compound; symmetry; system; functional; remark; result; observed
IrPt7; Cmmm; -1% biaxial strain in the (001) plane; DFT-PBEsol; -; "mean density of states in a window of roughly ±0.2 eV centred on EF 1.622 states/eV per atom; elastic strain energy 3.055 meV atom⁻¹; avg. in-plane stress (+ = tension) -3.408 GPa"; -
manganese monotelluride (MnTe); #194; -; RPBE; doubtful; mean density of states in a window of roughly ±0.2 eV centred on EF 0.200 states/eV per atom; -
NbWS2Se2; #187; -; DFT-r2SCAN; -; mean density of states in a window of roughly ±0.2 eV centred on EF 0.470 states/eV per atom; -
CoNiAs2; P-3m1; -; DFT-r2SCAN; -; "mean density of states in a window of roughly ±0.2 eV centred on EF 0.638 states/eV per atom; avg. Fermi velocity vF 4.520 10⁵ m/s"; -
CTe3S; #8; -; DFT (LDA); -; mean density of states in a window of roughly ±0.2 eV centred on EF 0.260 states/eV per atom; -
TaMoCN; P3m1; -; DFT-r2SCAN; -; mean density of states in a window of roughly ±0.2 eV centred on EF 0.252 states/eV per atom; -
CrFeCl4; #8; biaxially strained by +2.4% in the (001) plane; rev-vdW-DF2; -; "mean density of states in a window of roughly ±0.2 eV centred on EF 0.683 states/eV per atom; DOS spin polarization near EF -49.90 %; highest spin moment of any atom 3.610 μ_B; elastic strain energy 5.609 meV atom⁻¹; avg. in-plane stress (+ = tension) 1.803 GPa"; -
bcc elemental iron; #229; [001] axis strained uniaxially by -3.6%; WC; -; "mean density of states in a window of roughly ±0.2 eV centred on EF 0.963 states/eV per atom; avg. Fermi velocity vF 4.201 10⁵ m/s; DOS spin polarization near EF 40.47 %; highest spin moment of any atom 2.081 μ_B"; unstrained Fe (bcc, Im-3m): ordered moment = 2.2 μB (for Fe, 0 K, neutron diffraction)